Simulation summary

Q: What does r2SCAN give for intermetallic WCoNi2 (I-4m2, No. 119)?
A: The ε″ (interband, 0.5 eV) is 36, the ε″ (interband, 0.75 eV) is 41, the ε″ (interband, 1 eV) is 38, the ε″ (interband, 1.25 eV) is 36, the ε″ (interband, 1.5 eV) is 33 and the ε″ (interband, 2 eV) is 37.

Task: estimate the r2SCAN result for Ba2IrPd3Sb4 (barium iridium palladium antimonide) (P-4m2, No. 115).
Answer: ε″ (interband, 3 eV) 7.7 and ε″ (interband, 5 eV) 7.7

Task: estimate the r2SCAN result for intermetallic YGa2Sn2 (Cmcm, No. 63).
Answer: ε″ (interband, 0.5 eV) 159, ε″ (interband, 0.75 eV) 100, ε″ (interband, 1 eV) 67, ε″ (interband, 1.25 eV) 53, ε″ (interband, 1.5 eV) 42 and ε″ (interband, 2 eV) 29

Q: What does r2SCAN give for AgInGaSn (Pmm2)?
A: The ε″ (interband, 0.5 eV) is 97, the ε″ (interband, 0.75 eV) is 78, the ε″ (interband, 1 eV) is 57, the ε″ (interband, 1.25 eV) is 53, the ε″ (interband, 1.5 eV) is 43 and the ε″ (interband, 2 eV) is 20.

Q: What does r2SCAN give for intermetallic LaMgAu4Sn2 (R-3m, No. 166)?
A: The ε″ (interband, 3 eV) is 15 and the ε″ (interband, 5 eV) is 5.5.

Task: estimate the r2SCAN result for ordered Pd3In0.75Al0.25 (P4/mmm, No. 123).
Answer: ε″ (interband, 0.5 eV) 32, ε″ (interband, 0.75 eV) 23, ε″ (interband, 1 eV) 25, ε″ (interband, 1.25 eV) 23, ε″ (interband, 1.5 eV) 30 and ε″ (interband, 2 eV) 30

Task: estimate the r2SCAN result for Sr2Pd3GaGe4 (strontium palladium gallium germanide) (P-4m2, No. 115).
Answer: ε″ (interband, 0.5 eV) 79, ε″ (interband, 0.75 eV) 47, ε″ (interband, 1 eV) 27, ε″ (interband, 1.25 eV) 22, ε″ (interband, 1.5 eV) 18 and ε″ (interband, 2 eV) 14

Q: What does r2SCAN give for TiPd2Pt (Cmcm)?
A: The ε″ (interband, 0.5 eV) is 14, the ε″ (interband, 0.75 eV) is 23, the ε″ (interband, 1 eV) is 33, the ε″ (interband, 1.25 eV) is 42, the ε″ (interband, 1.5 eV) is 48 and the ε″ (interband, 2 eV) is 42.

Task: estimate the r2SCAN result for SrNi4Si4 (P42/nmc).
Answer: ε″ (interband, 3 eV) 12 and ε″ (interband, 5 eV) 9.8

Q: What does r2SCAN give for intermetallic CaY3Ir8 (R3m, No. 160)?
A: The ε″ (interband, 3 eV) is 15 and the ε″ (interband, 5 eV) is 5.8.

Task: estimate the r2SCAN result for Ca2PdZn7 (P-4m2).
Answer: ε″ (interband, 0.5 eV) 133, ε″ (interband, 0.75 eV) 59, ε″ (interband, 1 eV) 35, ε″ (interband, 1.25 eV) 26, ε″ (interband, 1.5 eV) 21 and ε″ (interband, 2 eV) 7.9

Task: estimate the r2SCAN result for YAu3Ga2 (C2/m).
Answer: ε″ (interband, 0.5 eV) 86, ε″ (interband, 0.75 eV) 65, ε″ (interband, 1 eV) 42, ε″ (interband, 1.25 eV) 32, ε″ (interband, 1.5 eV) 31 and ε″ (interband, 2 eV) 21

Q: What does r2SCAN give for Y3Pd13B2 (P6/mmm)?
A: The ε″ (interband, 3 eV) is 13 and the ε″ (interband, 5 eV) is 6.0.

Q: What does r2SCAN give for Pr3Pt4 (R-3)?
A: The ε″ (interband, 0.5 eV) is 63, the ε″ (interband, 0.75 eV) is 36, the ε″ (interband, 1 eV) is 32, the ε″ (interband, 1.25 eV) is 29, the ε″ (interband, 1.5 eV) is 23 and the ε″ (interband, 2 eV) is 22.

Task: estimate the r2SCAN result for ZrRh2Si2 (zirconium rhodium silicide) (I4/mmm, No. 139).
Answer: ε″ (interband, 3 eV) 12 and ε″ (interband, 5 eV) 9.1

Q: What does r2SCAN give for intermetallic Ba2InGa2 (C2/c, No. 15)?
A: The ε″ (interband, 3 eV) is 11 and the ε″ (interband, 5 eV) is 4.6.

Task: estimate the r2SCAN result for intermetallic Cu5Ga3 (Cmcm, No. 63).
Answer: ε″ (interband, 0.5 eV) 71, ε″ (interband, 0.75 eV) 42, ε″ (interband, 1 eV) 27, ε″ (interband, 1.25 eV) 27, ε″ (interband, 1.5 eV) 29 and ε″ (interband, 2 eV) 23

Task: estimate the r2SCAN result for MgTiRh2 (P4/mmm).
Answer: ε″ (interband, 0.5 eV) 60, ε″ (interband, 0.75 eV) 50, ε″ (interband, 1 eV) 40, ε″ (interband, 1.25 eV) 34, ε″ (interband, 1.5 eV) 31 and ε″ (interband, 2 eV) 17

Q: What does r2SCAN give for Fe3NiB2 (iron nickel boride) (Fmm2, No. 42)?
A: The ε″ (interband, 0.5 eV) is 49, the ε″ (interband, 0.75 eV) is 55, the ε″ (interband, 1 eV) is 42, the ε″ (interband, 1.25 eV) is 32, the ε″ (interband, 1.5 eV) is 28 and the ε″ (interband, 2 eV) is 21.

Task: estimate the r2SCAN result for Ba4CaTa3O12 (barium calcium tantalum oxide) (Im-3m, No. 229).
Answer: ε″ (interband, 0.5 eV) 0.60, ε″ (interband, 0.75 eV) 0.00, ε″ (interband, 1 eV) 0.00, ε″ (interband, 1.25 eV) 0.03, ε″ (interband, 1.5 eV) 0.22 and ε″ (interband, 2 eV) 0.47

Q: What does r2SCAN give for Ca2Rh3ZnGe4 (P-4m2)?
A: The ε″ (interband, 3 eV) is 6.6 and the ε″ (interband, 5 eV) is 6.7.

Task: estimate the r2SCAN result for Y6In2ON (Fm-3m, No. 225).
Answer: ε″ (interband, 0.5 eV) 4.1, ε″ (interband, 0.75 eV) 2.4, ε″ (interband, 1 eV) 11, ε″ (interband, 1.25 eV) 12, ε″ (interband, 1.5 eV) 19 and ε″ (interband, 2 eV) 25

Q: What does r²SCAN+rVV10 give for intermetallic BaSrPtAl (R3m, No. 160)?
A: The ε″ (interband, 0.5 eV) is 62, the ε″ (interband, 0.75 eV) is 44, the ε″ (interband, 1 eV) is 26, the ε″ (interband, 1.25 eV) is 19, the ε″ (interband, 1.5 eV) is 15 and the ε″ (interband, 2 eV) is 8.4.

Q: What does r2SCAN give for W3CoB3 (tungsten cobalt boride) (Cmcm, No. 63)?
A: The ε″ (interband, 3 eV) is 16 and the ε″ (interband, 5 eV) is 13.

Q: What does r2SCAN give for Sc2ZrSe (scandium zirconium selenide) (Cmcm, No. 63)?
A: The ε″ (interband, 0.5 eV) is 25, the ε″ (interband, 0.75 eV) is 23, the ε″ (interband, 1 eV) is 24, the ε″ (interband, 1.25 eV) is 21, the ε″ (interband, 1.5 eV) is 19 and the ε″ (interband, 2 eV) is 17.

Task: estimate the r2SCAN result for intermetallic Mg6Pt2Ga (Immm, No. 71).
Answer: ε″ (interband, 0.5 eV) 142, ε″ (interband, 0.75 eV) 62, ε″ (interband, 1 eV) 45, ε″ (interband, 1.25 eV) 36, ε″ (interband, 1.5 eV) 26 and ε″ (interband, 2 eV) 15

Q: What does r2SCAN give for cubic NbN?
A: The ε″ (interband, 3 eV) is 1.8 and the ε″ (interband, 5 eV) is 4.9.

Task: estimate the r2SCAN result for CoNi2Al3 (P4/mmm).
Answer: ε″ (interband, 0.5 eV) 18, ε″ (interband, 0.75 eV) 10, ε″ (interband, 1 eV) 8.7, ε″ (interband, 1.25 eV) 9.8, ε″ (interband, 1.5 eV) 9.8 and ε″ (interband, 2 eV) 8.4

Task: estimate the r2SCAN result for intermetallic Sr2AgSn3 (Cm, No. 8).
Answer: ε″ (interband, 3 eV) 14 and ε″ (interband, 5 eV) 4.5

Task: estimate the r2SCAN result for Sr2Pd4AsP3 (P-4m2, No. 115).
Answer: ε″ (interband, 0.5 eV) 73, ε″ (interband, 0.75 eV) 45, ε″ (interband, 1 eV) 29, ε″ (interband, 1.25 eV) 30, ε″ (interband, 1.5 eV) 19 and ε″ (interband, 2 eV) 8.3

Task: estimate the r2SCAN result for intermetallic SrZnAl (C2/m, No. 12).
Answer: ε″ (interband, 3 eV) 13 and ε″ (interband, 5 eV) 4.0

Q: What does r2SCAN give for ScHf6Zr (Amm2)?
A: The ε″ (interband, 0.5 eV) is 28, the ε″ (interband, 0.75 eV) is 38, the ε″ (interband, 1 eV) is 45, the ε″ (interband, 1.25 eV) is 30, the ε″ (interband, 1.5 eV) is 25 and the ε″ (interband, 2 eV) is 23.